DFT results

When orthorhombic La₃Ir₂Pd₂Si₄ (space group Immm, #71) is calculated with DFT (r2SCAN), the density of states at the Fermi energy is 0.61 per eV per atom.

When monoclinic Ca₂Pd₂Al₃ (space group C2/m, #12) is calculated with DFT (r2SCAN), the density of states at the Fermi energy is 0.36 per eV per atom.

We ran DFT (r2SCAN) on hexagonal Ru₃Ir (space group P6₃/mmc, #194) and found that its density of states at the Fermi energy is 0.74 per eV per atom.

We ran DFT (r2SCAN) on orthorhombic Hf₅B₆ (space group Cmmm, #65) and found that its density of states at the Fermi energy is 0.31 per eV per atom.

We ran DFT (r2SCAN) on tetragonal Ti₂CrPd (space group P4/mmm, #123) and found that its density of states at the Fermi energy is 0.63 per eV per atom.

When orthorhombic MgScZr₂N₄ (space group Imma, #74) is calculated with DFT (r2SCAN), the density of states at the Fermi energy is 0.15 per eV per atom.

We ran DFT (r2SCAN) on HfSb2 (space group Pnnm) and found that its density of states at the Fermi energy is 0.16 per eV per atom.

When Sc2BiP (space group R-3m) is calculated with DFT (r2SCAN), the density of states at the Fermi energy is 0.27 per eV per atom.

When orthorhombic La₃Ni₂Pd₂Si₄ (space group Immm, #71) is calculated with DFT (r2SCAN), the density of states at the Fermi energy is 0.64 per eV per atom.

We ran DFT (r2SCAN) on monoclinic Sr₃TaO₆ (space group P2₁/c, #14) and found that its density of states at the Fermi energy is 0.35 per eV per atom.

When orthorhombic Zr₆RhS₂ (space group Pnnm, #58) is calculated with DFT (r2SCAN), the density of states at the Fermi energy is 0.71 per eV per atom.

We ran r2SCAN+rVV10 on monoclinic IrVSe₄ (space group Cm, #8) and found that its density of states at the Fermi energy is 0.065 per eV per atom.

When orthorhombic Zr₂TiIn₃ (space group Cmmm, #65) is calculated with DFT (r2SCAN), the density of states at the Fermi energy is 0.54 per eV per atom.

We ran DFT (r2SCAN) on orthorhombic Fe₂Co (space group Cmmm, #65) and found that its density of states at the Fermi energy is 0.36 per eV per atom.

We ran DFT (r2SCAN) on Sc2Ru3Si (space group P63/mmc) and found that its density of states at the Fermi energy is 0.65 per eV per atom.

When orthorhombic Ag₃Zn₁₃ (space group Amm2, #38) is calculated with DFT (r2SCAN), the density of states at the Fermi energy is 0.30 per eV per atom.

When ZrNi5Si (space group P4/mmm) is calculated with DFT (r2SCAN), the density of states at the Fermi energy is 0.28 per eV per atom.

We ran DFT (r2SCAN) on orthorhombic La₂Mg₃In₄ (space group Cmce, #64) and found that its density of states at the Fermi energy is 0.53 per eV per atom.

We ran DFT (r2SCAN) on tetragonal Ni₃RhPt₂ (space group P4/mmm, #123) and found that its density of states at the Fermi energy is 0.94 per eV per atom.

We ran DFT (r2SCAN) on YPtP (space group P63/mmc) and found that its density of states at the Fermi energy is 0.42 per eV per atom.

We ran r2SCAN+U on Sr2CoFeO6 (space group I4/mmm) and found that its density of states at the Fermi energy is 0.12 per eV per atom.

We ran DFT (r2SCAN) on Pd4Pt3Cu2 (space group C2/m) and found that its density of states at the Fermi energy is 1.31 per eV per atom.

We ran DFT (r2SCAN) on Rh3In2Ga (space group Cmmm) and found that its density of states at the Fermi energy is 0.31 per eV per atom.

When monoclinic ScZrNiSi₂ (space group C2/m, #12) is calculated with DFT (r2SCAN), the density of states at the Fermi energy is 0.43 per eV per atom.